Calculations on Rb2AlF5 (rubidium pentafluoroaluminate) (No. 62) with r²SCAN (on a learned potential's structures, which DFT didn't relax again where its forces were small, with any size correction from that potential's own relaxations) yield a migration barrier Em for 3D F diffusion by the vacancy mechanism of 1.345 eV.